| formula | space group | functional | remark | formation enthalpy [eV/atom] |
|---|---|---|---|---|
| BeZnSe2 | I-42d | DFT-LDA | - | -0.7 |
| Co3Ir3Ni2Si4 | I-42m | r2SCAN+rVV10 | - | -0.3 |
| BaPt4Ga | F-43m | HSE06 hybrid DFT | - | -0.6 |
| TaMoPt6 | P-6m2 | SCAN | doubtful: it includes the strain energy of another functional's geometry | -0.6 |
| LuTaN2 | P63/mmc | GGA-PBEsol | - | -1.7 |
| ZnInAlS4 | I-4 | r2SCAN meta-GGA | - | -1.0 |
| Sb2PS2 | C2/m | r2SCAN+SOC | doubtful: it includes the strain energy of another functional's geometry | -0.2 |
| Sn5CdS6 | C2/m | HSE06 hybrid DFT | - | -0.4 |
| Ti2NbZn | I4/mmm | PET-OMat-S (machine-learned potential) | - | -0.1 |
| Pt4Zn3Al | I4/mmm | GGA-PBEsol | - | -0.7 |
| BaAl2Sn2 | I4/mmm | rev-vdW-DF2 | - | -0.3 |
| In4SbPBi2 | I-4 | PET-MAD-S 1.6+D3(BJ) (machine-learned potential) | - | -0.1 |
| AuSbAs | P3m1 | RPA@r2SCAN | - | 0.1 |
| HfZr2VN4 | P3m1 | HSE06 hybrid DFT | - | -1.5 |
| Sc2ZnIn | P4/mmm | SevenNet-l3i5 (machine-learned potential) | - | -0.4 |
| YInCu | I4mm | HSE06 hybrid DFT | - | -0.3 |
| manganese gallium selenide (MnGa2Se4) | I-42m | r2SCAN meta-GGA | - | -0.8 |
| La2NiSi3 | Pmm2 | r2SCAN meta-GGA | - | -0.8 |
| AgCd2GaSe4 | I-4 | r2SCAN+rVV10 | doubtful: it includes the strain energy of another functional's geometry | -0.6 |
| KAgAlGaS4 | I-4 | SevenNet-0 (machine-learned potential) | - | -0.8 |
| La4Sc4SeS | C2/m | SevenNet-l3i5 (machine-learned potential) | - | -0.6 |
| Y4AlGaSi4 | C2/m | PET-OMAD-S (machine-learned potential) | - | -0.8 |
| La2PtAu | R-3m | PET-OMat-S (machine-learned potential) | - | -1.0 |
| Mo2TiS5Se | Cm | rVV10 | - | -1.0 |
| TaNbPt2S6Se2 | Cm | rVV10 | - | -0.7 |
| B5PAs2Sb2 | Imm2 | HSE06 hybrid DFT | - | 0.1 |
| Ca3CuAg2 | P4/mmm | PET-MAD-S 1.6 (machine-learned potential) | - | -0.2 |
| Ag2HgSiS2Se2 | Fmm2 | GGA-PBEsol | - | -0.3 |
| Mg6ZrO8 | Fm-3m | vdW-DF2 | - | -3.2 |
| SrCa3N2F2 | R-3m | r2SCAN meta-GGA | - | -2.2 |
| In2GaBi3 | Cm | HSE06 hybrid DFT | - | 0.0 |
| Ba2Mg2As2O | I4/mmm | DFT-LDA | doubtful: it includes the strain energy of another functional's geometry | -1.5 |